DFT results

- Mg2SiO4 (space group I4/mmm), at 10 GPa: GW (G₀W₀@PBE) calculated smallest direct gap 7.013 eV; vs experimental value: Mg2SiO4 (forsterite, Pnma) at ambient pressure: band gap = 8.4 eV (single crystal)
- Cu2O (space group Pn-3m), +2% uniaxial strain along [111]: GW (G₀W₀@PBE) calculated smallest direct gap 1.000 eV; vs experimental value: unstrained Cu2O (Pn-3m): band gap = 2.1 eV (direct)
- double perovskite LiBa2ReO6 (space group Fm-3m): DFT (PBEsol) calculated smallest direct gap 2.035 eV
- Ge3Si3N8 (space group Imm2), +2% biaxial strain in the (001) plane: GLLB-SC calculated smallest direct gap 3.712 eV
- InAlPAs (space group Pm): HSE06@PBE calculated smallest direct gap 1.793 eV
- GaAl2P2As (space group P3m1): mBJ calculated smallest direct gap 2.475 eV
- GaAl3As4 (space group Amm2), +1.5% uniaxial strain along [100]: HSE06@PBE calculated smallest direct gap 1.763 eV; vs experimental value: unstrained Ga0.25Al0.75As (alloy, F-43m): smallest direct gap = 2.42 eV (300 K, Schottky barrier photoresponse)
- Cd6S2SeTe3 (space group Cm), -1% biaxial strain in the (001) plane: HSE06@PBE calculated smallest direct gap 1.332 eV